DD-PBE0 on HSE06 geometries predicts that H in an interstitial position complexed with a substitutional Zr impurity at the Al site in AlN (charge -1, spin 1/2, about Cs symmetry, nucleus: Al with 4 N at 1.83 to 1.91 Å, 5.31 Å from the atom with the most spin) (remark: the isotropic part lacks core polarization) has an isotropic ²⁷Al hyperfine coupling a of 19.3 MHz and an axial ²⁷Al hyperfine coupling b (A∥ = a + 2b) of 0.94 MHz.

PBEsol on HSE06 geometries gives an O interstitial complexed with a substitutional Ga impurity at the Al site in sapphire (Al2O3) (charge -1, spin 1/2, about C1 symmetry, nucleus: Al with 6 O at 1.84 to 2.04 Å, 2.73 Å from the atom with the most spin) (remark: this charge is never the stable one; the isotropic part lacks core polarization) an isotropic ²⁷Al hyperfine coupling a of -11.6 MHz and an axial ²⁷Al hyperfine coupling b (A∥ = a + 2b) of 0.70 MHz.